First-principles data

With rVV10, we obtain for hexagonal Mo₃WTe₈ [P6̄m2, hexagonal] a volume of 28.9 Å³ per atom.

Calculations on tetragonal Hf₃TiPd₂ [P4mm, tetragonal] ((001) biaxial strain, ε = -2.4%) with r²SCAN yield a strain normal to the (001) plane of 4.104 %.

With HSE, we obtain for tetragonal CaAgGa₂Ge [I4mm, tetragonal] (remark: doubtful: the k-mesh, or the interpolation on it, may be too coarse) a density of states within about 0.2 eV of the Fermi level of 0.204 states/eV per atom.

Calculations on tetragonal WMo₂Cr [P4/mmm, tetragonal] with r²SCAN yield an elastic constant C13 of 177.0 GPa, an elastic constant C33 of 500.1 GPa, an elastic constant C44 of 101.0 GPa, a Poisson's ratio (Hill average) of 0.308, a longitudinal speed of sound in a polycrystal of 6.096 km/s and a transverse speed of sound in a polycrystal of 3.213 km/s.

Calculations on TlSe-type InGaTe₂ [I4/mcm, tetragonal] ((110) biaxial strain, ε = -1%) with PET-MAD-S 1.6 (machine-learned potential) yield a volume of 30.4 Å³ per atom.

Calculations on rhombohedral BaAs₂B₂O₇ [R32, rhombohedral] with GGA-PBEsol yield a mean electronic relative permittivity of 3.688, a long-wavelength refractive index (mean over directions) of 1.920 and a birefringence (extraordinary less ordinary index) of -0.136.

With HISS, we obtain for AlIn3O4 [Amm2] a mean electron mass of 0.26 electron masses.

Calculations on tetragonal VPd₂Cu [P4/mmm, tetragonal] with vdW-DF3-opt1 yield a lowest optical phonon at the zone centre (negative if imaginary) of 107.1 cm⁻¹.